First-principles data

Formula	System	Functional	Remark	Most negative segregation energy among the sites, from the most stable site in bulk Ir (negative = attractive) [eV]
Sn at the grain boundary of a Σ5 (001) twist bicrystal of fcc Ir	solute concentration per unit boundary area: 1.35 nm⁻²	DFT (PBEsol)	the same calculation in r2SCAN missed its lab check	-0.93